| Compound | Symmetry | Case | Theory | Remark | Result |
|---|---|---|---|---|---|
| Sb1 Sr4 Te3 | Pm-3m | Bi(Sb), 1 in every 4 substituted | MACE-MPA-0 (machine-learned potential) | - | substitutional energy 0.3 eV |
| NbGe | P213 | (001) surface, 12.7 Å film | DFT-LDA | - | DOS within ~0.2 eV of E_F 0.541 states/eV per atom |
| Ge2 Pd1 Pt3 | Pmc21 | (110) surface, thickness t = 9.9 Å | r2SCAN+SOC | - | DOS within ~0.2 eV of E_F 0.351 states/eV per atom |
| N4 Nb1 Ta2 Zr1 | P-6m2 | V(Nb)[0], 32-site supercell, all Δμ = 0 relative to the elemental phases | AM05 | doubtful: it includes the strain energy of another functional's geometry | energy of formation 2.6 eV |
| ordered Ta0.5Nb0.5W2 | P-3m1 | (11-20) surface, thickness t = 4.5 Å | HSE06 hybrid DFT | doubtful: it includes the strain energy of another functional's geometry | surface energy per unit area 3.3 J/m^2 |
| Cl6 Hg1 Mn1 Rb2 | R-3 | - | HISS | not the ground state | calculated maximum bandgap in the neighbourhood of the Fermi energy 2.368 eV; calculated gap between the highest occupied and lowest unoccupied levels 2.368 eV; maximum site-projected spin moment 4.625 μ_B |
| CoPdSb2 | P-3m1 | - | HSE06 hybrid DFT | doubtful: it includes the strain energy of another functional's geometry | formation energy -0.2 eV/atom |
| rhombohedral BiAlO3 | R3c | Ca substituting for Bi, 1 in 8 | HSE06 hybrid DFT | - | calculated maximum bandgap in the neighbourhood of the Fermi energy 4.224 eV; calculated gap between the highest occupied and lowest unoccupied levels 0.000 eV |
| Ge2 Si1 Y6 Zn3 | C2/m | - | r2SCAN meta-GGA | - | DOS within ~0.4 eV of E_F 0.481 states/eV per atom; G_H 35.26 GPa; Young's modulus (Voigt–Reuss–Hill average) 91.02 GPa; ΔH_mix relative to Y2ZnSi (P4/mmm) and Y2ZnGe (P4/mmm) 0.036 meV per atom; Poisson's ratio (Hill) 0.291; longitudinal wave velocity of the polycrystalline aggregate 4.605 km/s |
| Cu1 Pt1 Zr4 | P4/mmm | Co(Pt), 1 in every 4 substituted | DFT (PBEsol) | - | DOS within ~0.4 eV of E_F 0.753 states/eV per atom; spin polarization near E_F -2.56 %; net μ_spin per cell 0.448 μ_B; maximum site-projected spin moment 0.565 μ_B |
| F8 Mn3 Zn1 | C222 | V(F)[0] (site 1 of 3), 36-atom simulation cell | CAM-B3LYP | not the ground state | calculated gap between the highest occupied and lowest unoccupied levels 4.414 eV; net μ_spin per cell 44 μ_B; maximum site-projected spin moment 4.485 μ_B |
| Mg3H4Si2O9 | P31m | sheet, 2 layers | r2SCAN+rVV10 | - | calculated E_g (direct) 0.237 eV |
| NbS2 | P-6m2 | sheet, 1 layer | vdW-DF-C09 | - | energy of cleavage 0.6 J/m^2 |
| Pt4 Rh1 Ta5 | P4/mmm | (101) surface, thickness t = 11.1 Å | BLYP | doubtful: it includes the strain energy of another functional's geometry | surface energy per unit area 1.7 J/m^2 |
| Mo1 Nb2 Ta1 W2 | - | (100)-cut slab, thickness t ≈ 10 Å (ordered-cell indices), Co substitution at the outermost Mo sites | HSE06 hybrid DFT | - | calculated bandgap 0.0 eV |
| Cu1 Ge2 In1 O6 | R3 | Pb(Cu), 1 in every 4 substituted | HSE06 hybrid DFT | doubtful: it includes the strain energy of another functional's geometry | substitutional energy 1.2 eV |